First-principles data

1. Y4Hf2AsP5 in C2/m, monoclinic: r2SCAN density of electronic states g(E) within roughly 0.4 eV on either side of the Fermi level 0.245 states/eV per atom, ΔE_mix vs. P-3m1 Y2HfP3 and P-3m1 Y2HfAs3 -1.077 meV per atom
2. KMgBi in P4/nmm, tetragonal, neutral Va(Mg) defect, relative to the pure elements, supercell of 24 atoms: r2SCAN E_form 2.26 eV
3. ScTiN in Pnma, (100) surface, 5.3 Å film: HSE06 (remark: doubtful: it includes the strain energy of another functional's geometry) surface energy γ 1.67 J m-2
4. Cd4Zn2Se5Te in Cm, neutral Zn vacancy (next to 3 Se and 1 Te), 36-atom cell, from the pure elements: MS0 (remark: doubtful: it includes the strain energy of another functional's geometry) E_form 3.17 eV